* Bi2OS2(150) surface in Cmc21, #36, outermost layer BiS, subsurface Bi: DFT (r2SCAN) surface energy σ 0.3 J/m^2
* SnB4O7(010) surface in Pmn21, #31, outermost layer Sn (out of SnB2), subsurface 2 O, 2 B (out of SnB2) and O, from the bulk band edges: hybrid DFT (HSE06) valence band maximum below the vacuum level 5.6 eV
* Pb2ZrTiO6 in P4mm, Pb vacancy, in the growth that favours it most: r2SCAN with HSE06 band edges (remark: further charges may be stable) E_form (EF at midgap) 0.43 eV
* Sr6YFeB6O18(11-20) surface in R-3, #148, outermost layer SrO, subsurface Sr: r2SCAN+U surface energy σ 1.0 J/m^2
* BaBi2O4 in C2/m, O vacancy, site 4i at 0.34 0 0.58: DD-RSH-CAM (remark: further charges may be stable) (0/2+) level relative to the valence band maximum 3.00 eV, (0/2+) level's depth below the conduction band minimum 1.55 eV
* β-Ga2O3 in C2/m, Ca on Ga's site next to Zn on Ga's site: DFT (r2SCAN) (remark: the host may rearrange around Ca_Ga–Zn_Ga(+1)) association energy for Ca_Ga^{0} + Zn_Ga^{+} → (Ca_Ga-Zn_Ga)^{+} (energy released on pairing) 0.17 eV
* alpha-quartz SiO2 in P3221, #154, Sn_Si defect: hybrid DFT (HSE06) (remark: shallow levels aren't counted) maximum stable charge 0 e, lower limit of the stable charge-state range -1 e
* TlGaTe2 in I4/mcm, (110) surface, ending in half a plane of Tl over Te, from the bulk band edges: hybrid DFT (HSE06) electron affinity χ 3.5 eV
* NdRh2Ge2 in I4/mmm, (103) surface, ending in Rh over Ge: DFT (r2SCAN) surface energy σ 1.3 J/m^2
* AlV2C(10-11) surface in R3m, #160, outermost layer V, subsurface C and, on the other side, outermost layer V, subsurface Al: DFT (r2SCAN) averaged surface energy E_surf 2.94 J/m^2, half the trace of the mean surface stress tensor (tensile positive) 1.0 N/m
* ZrCs2F6 in P-3m1, #164, Va_F defect: r2SCAN with HSE06 band edges unpaired electron count at charge +1 0.00, unpaired electron count at charge 0 1, unpaired electron count at charge -1 0.00
* CuDyAs2 in P4/nmm, #129: DFT (r2SCAN) formation enthalpy -0.9 eV atom⁻¹